- reaction Ir(cyclo[CCHCHCHCH])(C2H4)2* → Ir(C2H4)2* + cyclo[CCHCHCHCH]* on Si-terminated IrSi(011) (axes b < a < c): optB88-vdW//rev-vdW-DF2 (remark: the same calculation in rev-vdW-DF2 missed its lab check) forward activation barrier from the adsorbed reactant 0.97 eV
- reaction MoO2(acac)* → MoO(acac)* + O* on Mo(321), acac: acetylacetonate: r2SCAN+rVV10//rev-vdW-DF2 (remark: the same calculation in rev-vdW-DF2 missed its lab check) forward activation barrier from the adsorbed reactant 0.32 eV
- the reaction AlH2F* → AlH2* + F* on W(110): rev-vdW-DF2 (remark: this method missed its lab check) forward activation barrier from the adsorbed reactant 1.19 eV, transition-state energy referenced to the vapour-phase reactant -2.10 eV
- the reaction SiH2I2* → SiHI2* + H* on Si-terminated CoSi2(111) precovered with 4.0 (Cp) per nm², 1.49 nm² cell: r2SCAN+rVV10//rev-vdW-DF2 (remark: the same calculation in rev-vdW-DF2 missed its lab check on clean surfaces' barriers) forward activation barrier from the adsorbed reactant 0.95 eV, transition-state energy referenced to the vapour-phase reactant 0.37 eV
- reaction Al(CH3CH(CH2)CH3)2(CH2CHCH2)* → Al(CH3CH(CH2)CH3)2* + CH2CHCH2* on Al/Ni-terminated NiAl(110): r2SCAN+rVV10//rev-vdW-DF2 (remark: the same calculation in rev-vdW-DF2 missed its lab check) forward activation barrier from the adsorbed reactant 0.16 eV, transition-state energy referenced to the vapour-phase reactant -1.68 eV
- CH₂OH* → CHOH* + H* on Ru(101̄5): r2SCAN+rVV10//rev-vdW-DF2 (remark: the same calculation in rev-vdW-DF2 missed its lab check) forward activation barrier from the adsorbed reactant 0.51 eV
- reaction SiH2OC(CH3)(CHC(CH3)(O))* → acac* + SiH2* on Ni/Si-terminated NiSi(010) (axes b < a < c), acac: acetylacetonate: RPBE//rev-vdW-DF2 forward activation barrier from the adsorbed reactant 0.09 eV
- SiH* dissociation into H* and Si* on SiCl-covered Rh(111) (SiCl coverage 7.0 nm⁻²), 1.01 nm² surface supercell: r2SCAN+rVV10//rev-vdW-DF2 (remark: the same calculation in rev-vdW-DF2 missed its lab check on clean surfaces' barriers; the barrier may be too high, as the path starts above the reactants' lowest state; the layer rearranges into a higher form than its reference, and a lower one may exist; the slab's lower magnetic state isn't used) forward activation barrier from the adsorbed reactant 1.02 eV, activation barrier for the back reaction starting from separately adsorbed products 1.01 eV